First-principles data

Q: What does PET-MAD-S 1.6 (machine-learned potential) give for WMo₂ in Fmmm (on the lattice of NbMo2)?
A: The G_H is 100.5 GPa, the Hill-averaged Young's modulus is 258.3 GPa, the polycrystalline Poisson's ratio ν (Hill average) is 0.284, the speed of sound (longitudinal, polycrystalline) is 5.138 km s⁻¹, the polycrystalline shear wave velocity is 2.820 km s⁻¹ and the θ_D from the mean sound velocity is 368.0 K.

Q: What does SevenNet-0 (machine-learned potential) give for CeSnO₄ in C2/c?
A: The G_H is 60.53 GPa, the Hill-averaged Young's modulus is 158.5 GPa, the polycrystalline Poisson's ratio ν (Hill average) is 0.309, the speed of sound (longitudinal, polycrystalline) is 5.727 km s⁻¹, the polycrystalline shear wave velocity is 3.011 km s⁻¹ and the θ_D from the mean sound velocity is 422.2 K.